Within SOGGA, In3ZnBa6Ge4 in C2 (remark: doubtful: it includes the strain energy of another functional's geometry) is found to have an energy of mixing from Ba3Zn2Ge2 and Ba3In2Ge2 in the Immm structure of 3.678 meV/atom.